DFT results

Crystal; Theory; Shortest Rh-Rh distance [Å]
fcc Rh Σ3 [1-10] ATGB with (77-5)/(-1 -1 11) planes; r2SCAN meta-GGA; 2.55